{"compound": "monoclinic Hf2SnS6", "space_group": "C2/m", "method": "mBEEF", "electron effective mass [electron masses]": 0.64}
{"compound": "tetragonal ordered Cd0.2Hg0.4Zn0.4Se", "space_group": "I-4m2", "method": "DFT-r2SCAN", "electron effective mass [electron masses]": 0.05}